First-principles data

tetragonal Ga$_{4}$GeSb$_{2}$Te [I$\bar{4}$2m, tetragonal], (102) surface plane | the study of adsorption in HSE06+D4 (starting from r2SCAN's structures) | adsorption energy of CO by HSE06+D4: -0.41 eV
cubic Ca$_{6}$VO$_{8}$ [Fm$\bar{3}$m, cubic] | HSE06 | calculated least direct gap: 3.03 eV
tetragonal CuAlSiSe$_{4}$ [I$\bar{4}$, tetragonal] | HSE06 | magnetic moment: 0.00 μB/atom
tetragonal PbSn$_{3}$ [P$\bar{4}$m2, tetragonal], (100) surface plane | r2SCAN+rVV10 (remark: perhaps lowered by a distortion) | surface energy: 0.68 J/m2
MgHgSe2 [Pmn21], (010) surface | r²SCAN | surface energy: 0.21 J/m2
monoclinic Zr$_{5}$Ti$_{7}$O$_{24}$ [Pc, monoclinic] | the study of doping limits (r2SCAN, against HSE06's band edges) | p-type doping limit above the valence-band top: 1.73 eV
tetragonal LaRuGe [P4/nmm, tetragonal] | r2SCAN+rVV10 | volume: 21.8 Å³/atom
Cr3MnGa2 [P4/mmm] | r²SCAN | largest atomic moment: 3.54 μB | magnetisation: 0.97 T | size of the spin polarisation at Fermi level: 23 %
tetragonal Tl$_{2}$HgSiSe$_{4}$ [I$\bar{4}$2m, tetragonal] | r²SCAN | volume: 27.7 Å³/atom
monoclinic Ni$_{3}$O(OH)$_{4}$ [C2/m, monoclinic] | r2SCAN+U | volume: 8.2 Å³/atom
orthorhombic Y$_{4}$HfN$_{5}$ [Immm, orthorhombic] | r²SCAN | volume: 13.9 Å³/atom
monoclinic Ni$_{7}$Si$_{3}$ [C2/m, monoclinic] | r2SCAN+rVV10 | calculated band gap: 0.00 eV
tetragonal Mg$_{8}$Sn$_{7}$CAs$_{16}$ [I$\bar{4}$, tetragonal] | HSEsol | volume: 25.6 Å³/atom
pyrochlore Sc$_{2}$Ge$_{2}$O$_{7}$, Nb replacing Sc | the study of a defect in HSE06 (with r2SCAN's lattice and size correction) | defect's donor level by HSE06, below the conduction-band bottom: 2.34 eV | defect's acceptor level by HSE06, above the valence-band top: 5.38 eV | defect's deepest level by HSE06, from the nearer band edge: 2.53 eV
BiOS [I4/mmm], (101) surface | r2SCAN+D4 | surface energy: 0.57 J/m2
Mg2ZnP2 [P3m1], (11-20) surface | r²SCAN | surface energy: 0.88 J/m2
orthorhombic Hf$_{3}$ZnN [Cmcm, orthorhombic], (130) surface plane | r²SCAN | work function: 3.91 eV
monoclinic Zn$_{2}$GeSiN$_{4}$ [P2$_{1}$, monoclinic], Ti replacing Zn | the study of a defect in HSE06 (with r2SCAN's lattice and size correction) | defect's donor level by HSE06, below the conduction-band bottom: 0.65 eV | defect's deepest level by HSE06, from the nearer band edge: 1.80 eV
orthorhombic HfNiBi [Pmma, orthorhombic] | r2SCAN+rVV10 | magnetic moment: 0.00 μB/atom
cinnabar-type HgSe [P3$_{2}$21, trigonal] | r²SCAN | bulk modulus: 16 GPa [experimental value: HgSe (zincblende, F-43m): bulk modulus 50 GPa]
Ca7CdTi16O40 [Fmm2] | r2SCANh | calculated band gap with spin-orbit coupling: 4.52 eV | density: 3.66 g/cm³ | energy above competing phases: 29 meV/atom
orthorhombic SmAuAs$_{2}$ [Pnma, orthorhombic] | r²SCAN | density: 9.65 g/cm³ | energy above competing phases: 56 meV/atom | states at Fermi level: 0.11 per eV per atom
hexagonal Ti$_{4}$GaC$_{2}$ [P6$_{3}$/mmc, hexagonal] | r²SCAN | mean surface energy of the equilibrium shape: 2.266 J/m² | share of the equilibrium shape on its main form of face: 49 % | flatness of the equilibrium shape: 1 | elongation of the equilibrium shape: 1 | sphericity of the equilibrium shape: 0.93 | formation energy of a 5 nm particle: -0.554 eV per atom
cubic PtBi$_{3}$ [Im$\bar{3}$, cubic] | r²SCAN | formation energy: -0.17 eV/atom